Calculated properties

1. diamond cubic Si in Fd3̄m, Mn at a substitutional site, charge +1, 2 unpaired electrons, no free-carrier scattering, 1e20 defects/cm³: HSE06 (partly with r2SCAN force constants) + T-matrix and Boltzmann transport (remark: the same calculation in r2SCAN missed its lab check on dopants that give free carriers; leaves out scattering by the defect's spin or reorientation; from a small supercell, whose images affect the defect strongly) lattice thermal conductivity at 200 K 110 W/(m K), lattice thermal conductivity at 400 K 60.7 W/(m K), lattice thermal conductivity at 600 K 43.4 W/(m K)
2. amorphous In-Ga-Zn-O (In:Ga:Zn = 1:2:1), Zn atom (bonded to 4 O; 2.35 Å from the defect) at interstitial H (charge +1; as a hydroxyl; nearest metals Zn at 2.4 Å, Ga at 2.4 Å, In at 2.6 Å, In at 2.6 Å and In at 2.7 Å): DFT (r2SCAN) (remark: not checked against measurements; a learned potential made the glass; without the cell's charged background, about 0.2 eV higher per unit of positive charge; with the core hole its sign may differ) initial-state Zn 1s binding-energy shift (relative to its element's mean in the defect-free film) 0.12 eV, initial-state Zn 1s binding-energy shift (relative to the same atom without the defect) 0.28 eV
3. missing Si atom near the Al₂O₃/4H-SiC(0001) interface, 3.3 Å into the 4H-SiC from interface 1, the Si face, (0001), of 4H-SiC against Al2O3, at a site bonded to 4 C: hybrid DFT (HSE06) (remark: one site in one model; the defect moves or rebonds away from this site; this method missed its lab check; includes rebonding) mass-weighted displacement ΔQ between the charge states (+1/-1) 10.0 amu^½ Å
4. bixbyite In₂O₃ in Ia3̄, Pt substitutional on In, S6-symmetric In site, charge +2, 1 unpaired electron, no free-carrier scattering, 1e20 defects/cm³, 300 K, relaxation-time approximation: HSE06 (partly with r2SCAN force constants) + T-matrix and Boltzmann transport (remark: the same calculation in r2SCAN missed its lab check on dopants that give free carriers; the defect's scattering is probably a little low; leaves out scattering by the defect's spin or reorientation) phonon frequency (below which 50% of the heat is carried) 1.4 THz, phonon mean free path (below which 50% of the heat is carried) 120 nm
5. cubic diamond (C), Fe at a substitutional site, charge +1, 1 unpaired electron, no free-carrier scattering, 1e20 defects/cm³: r2SCAN + T-matrix and Boltzmann transport (remark: this method missed its lab check on dopants that give free carriers; leaves out scattering by the defect's spin or reorientation) mean phonon-defect scattering rate (4 THz) 1.6 ns⁻¹, mean phonon-defect scattering rate (6 THz) 43 ns⁻¹, mean phonon-defect scattering rate (8 THz) 440 ns⁻¹, mean phonon-defect scattering rate (12 THz) 56 ns⁻¹, mean phonon-defect scattering rate (16 THz) 110 ns⁻¹, mean phonon-defect scattering rate (24 THz) 100 ns⁻¹
6. 4H-SiC in P63mc, Sc on Si's site next to Si on C's site, 4H polytype, charge 0, spin 1/2, on the quasi-cubic site of C and the quasi-cubic site of Si, about C3v symmetry: PBEsol on HSE06 geometries net spin on all the C atoms 0.30 electrons, net spin on all the Sc atoms 0.15 electrons, net spin on all the Si atoms 0.55 electrons
7. (2×1) Ge(100) with I on every dimer atom, one each, etch step (*Ge)2(*GeI)GeI + I(g) → (*Ge)2GeI2 + *GeI• (I• breaking the Ge-Ge dimer bond), 1.28 nm² cell: rev-vdW-DF2//r2SCAN+rVV10 (remark: not checked against measurements; a ligand bridges two atoms, which the equation doesn't show; other bonds change too; the product isn't quite the equation's; without the halogen atom's spin-orbit coupling) reaction energy (from the separated reactants to the product) -0.54 eV
8. wurtzite AlN, Ba substitutional on Al, charge -1: HSE06 (partly with r2SCAN force constants) + T-matrix (remark: not checked against measurements; the defect's scattering is probably a little low; a charged defect's resonance can depend on the cell's size; from a small supercell, whose images affect the defect strongly) lowest resonant phonon-scattering frequency (sharp or broad, from the scattering phase shifts) 2.6 THz
9. amorphous In-Zn-O with In:Zn = 5:1, In atom (bonded to 6 O at 2.17 to 2.23 Å), defect-free, quenched sample 3: r2SCAN with semicore states (remark: such values missed their lab check, which had only other elements; a learned potential made the glass) quadrupole coupling C_Q of ¹¹⁵In 98 MHz
10. monoclinic HfO2 in P21/c, Al on Hf's site next to La on Hf's site, charge -1, spin 1/2, about C1 symmetry, nucleus: Hf with 7 O at 2.02 to 2.30 Å, 3.59 Å from the atom with the most spin: hybrid DFT (HSE06) (remark: this charge is never the stable one; the isotropic part lacks core polarization) isotropic ¹⁷⁷Hf hyperfine coupling a -8.01 MHz, axial ¹⁷⁷Hf hyperfine coupling b (A∥ = a + 2b) 0.70 MHz
11. gaseous MoCl(CO)4, name: tetracarbonylchloromolybdenum: G0W0@ωB97X-D3(BJ)//ωB97X-D3(BJ) (remark: not checked against measurements) binding energy of occupied level 1 (counted from the highest, with levels of like energy grouped) 8.3 eV, binding energy of occupied level 2 (counted from the highest, with levels of like energy grouped) 8.7 eV, binding energy of occupied level 3 (counted from the highest, with levels of like energy grouped) 9.0 eV, binding energy of occupied level 4 (counted from the highest, with levels of like energy grouped) 11.2 eV, binding energy of occupied level 5 (counted from the highest, with levels of like energy grouped) 11.2 eV, binding energy of occupied level 6 (counted from the highest, with levels of like energy grouped) 11.5 eV
12. a-Hf₀.₅Zr₀.₅O₂-coated a-SiO₂, Zr atom (bonded to 6 O at 2.05 to 2.38 Å; 2.1 Å from the defect's centre; 4.9 Å into the amorphous Hf0.5Zr0.5O2 from the other interface) at an O vacancy (charge -2; 5.6 Å into the amorphous Hf0.5Zr0.5O2 from the interface) in a stack: PBEsol ΔSCF on HSE06 geometries (remark: atoms' shifts narrowly missed their lab check; one small model of the interface; includes a wider rearrangement of the stack) core-level Zr 3d binding-energy shift (relative to the same atom without the defect) -1.68 eV, initial-state part of the Zr 3d shift (relative to the same atom without the defect) -0.91 eV, final-state (screening) part of the Zr 3d shift (relative to the same atom without the defect) -0.77 eV
13. CH₃CH(ads) → CH₃C(ads) + H(ads) on Ti₅Si₃(0001) with mixed Si/Ti termination: harmonic transition-state theory on optB88-vdW//rev-vdW-DF2 (remark: the same calculation in rev-vdW-DF2 missed its lab check on barriers; the program warned about an electronic state) log10 of the forward rate constant in s⁻¹ (200 °C) 8.6, log10 of the forward rate constant in s⁻¹ (300 °C) 9.3, log10 of the forward rate constant in s⁻¹ (400 °C) 9.9, log10 of the backward rate constant in s⁻¹ (300 °C, per site at unit coverages) -0.5
14. reaction Ru(C2H5)Cp(CO)2* → Ru(C2H5)(CO)2* + (Cp)* on Ru(0001) precovered with 5.0 C2H5 per nm², 1.59 nm² cell: optB88-vdW//rev-vdW-DF2 (remark: the same calculation in rev-vdW-DF2 missed its lab check on clean surfaces' barriers; the layer rearranges into a higher form than its reference, and a lower one may exist; the search may have missed a lower arrangement of the layer; only an estimate, as no saddle converged; it binds differently on the clean surface; the clean surface's value is doubtful) energy of the transition state less that on the clean surface, both relative to the gas 2.62 eV
15. N-vacancy defect near the interface of pseudomorphically strained Al₀.₅Ga₀.₅N on GaN(0001), 3.5 Å into the Al0.5Ga0.5N from interface 1, the Ga face, (0001), of GaN against Al0.5Ga0.5N, at a site bonded to 2 Al + 2 Ga: TASK (remark: one site in one model; the same calculation in HSE06 missed its lab check) effective correlation energy U (charge +2) -0.32 eV, effective correlation energy U (charge +1) 2.91 eV, effective correlation energy U (charge 0) 0.33 eV
16. amorphous SiO₂ surface with a coverage of 4.1 OH/nm², etch step (*O)Si(OH)3 + H2O(g) + H2O(g) → *OH + H2O(g) + Si(OH)4(g) (H2O breaking the last Si-O back bond, with a second H2O as the proton's relay; once the site has reacted with 2 H2O), at the Si that starts bonded to O at 1.62, O at 1.63, O at 1.63 and O at 1.63 Å, whose 1.63 Å bond breaks, 1.45 nm² cell: rev-vdW-DF2//r2SCAN+rVV10 (remark: r2SCAN+rVV10 missed its lab check on barriers; one patch of a glass that a learned potential made; one site of one small amorphous model; the saddle may be that of another motion; the surface is metastable, as it has a lower form) activation barrier (from the adsorbed state) 1.70 eV, transition-state energy (relative to the separated reactants) 0.30 eV, reverse barrier (from the adsorbed products) 1.26 eV, overall barrier (largest rise from any state to a later one, desorption included) 2.10 eV
17. alpha-Al₂O₃, C substitutional on Al adjacent to H in an interstitial position, in its lowest form at each charge: DFT (r2SCAN) (remark: depends on the cell's size; not checked against measurements) relaxation volume (charge +2, Fermi level at the valence band top) 7.3 Å³, relaxation volume (charge +2, Fermi level at the conduction band bottom) 23.2 Å³, slope of the formation energy with tensile biaxial strain in the (001) plane (charge +2, Fermi level at the valence band top) 165 meV/%, slope of the formation energy with tensile strain under uniaxial stress along [100] (charge +2, Fermi level at the valence band top, minimum over orientations) 39 meV/%, slope of the formation energy with tensile strain under uniaxial stress along [100] (charge +2, Fermi level at the valence band top, maximum over orientations) 74 meV/%
18. the reaction HCOOH* → COOH* + H* on Rh(111) precovered with 3.0 PF3 per nm², 1.01 nm² cell: optB88-vdW//rev-vdW-DF2 (remark: not checked against measurements) reaction energy (each species adsorbed separately) -0.48 eV
19. amorphous phase of HfAl₂O₅, reaction Hf-O + NH3 → Hf-NH2 + H-O of one molecule with one Hf-O bond, at one 1.95 Å bond picked for a low transition state, with the attacked Hf bonded to 6 O, and the leaving O to 1 Al and 1 Hf at an angle of 161° to the bond: PBE0-D3(BJ) on r2SCAN+rVV10 geometries (remark: a learned potential made the glass) computed gap of the cell at Γ (before the molecule comes) 6.58 eV, computed gap of the cell at Γ (with the molecule beside it, before it reacts) 6.35 eV
20. phosphosilicate glass (P/Si molar ratio 0.125, simulated as Si₃₂P₄O₇₄), reaction P-O + H2S → P-SH + H-O of one molecule with one P-O bond, at one 1.56 Å bond picked as typical, with the attacked P bonded to 4 O, and the leaving O to 1 P and 1 Si at an angle of 153° to the bond: r2SCAN+rVV10 (remark: the glass is a bond-switching model) computed gap of the cell at Γ (before the molecule comes) 5.85 eV, computed gap of the cell at Γ (with the molecule beside it, before it reacts) 4.49 eV, computed gap of the cell at Γ (in the product) 5.31 eV
21. additional Cl atom in a-TiSi, in one cell, at the most stable site, with nearby atoms Ti 2.46, Ti 2.47, Ti 2.51, Ti 2.55, Ti 2.70, Ti 2.83 Å away, without zero-point energy: PBEsol on rescaled r2SCAN geometries (remark: not checked against measurements; a site's energy may be too low, if the glass itself settled; a most stable site has a host atom moved to another place, and a lower one may have been missed; a learned potential made the glass) solution energy at the most stable site (per atom, from Cl2 gas) -0.58 eV
22. the reaction Ir(C2H4)2(acac)* → Ir(CH3C(O)CC(CH3)O)(C2H4)2* + H* on Ir(211) precovered with 4.4 Al per nm², 1.82 nm² cell, acac: acetylacetonate: RPBE//rev-vdW-DF2 (remark: the barrier may be far too high, as the path may not begin at the reactant's lowest pose) energy of the transition state relative to the gas-phase reactant -0.78 eV
23. Mg monomer on W(110): r2SCAN+rVV10 distance to the nearest W atom (at the easiest hop's saddle) 2.76 Å, height above the clean surface's outermost atom (at the easiest hop's saddle) 2.36 Å, Bader charge (at the easiest hop's saddle) 1.08 e, magnitude of its Hirshfeld spin moment (at the easiest hop's saddle) 0.00 μB
24. W₂C in P3̄1m, Sc diffusion by exchange with a vacancy, on W's site, paired with a vacancy of W: RPBE on r2SCAN geometries (remark: the same calculation in r2SCAN missed its lab check) activation energy of diffusion at a fixed vacancy concentration 3.07 eV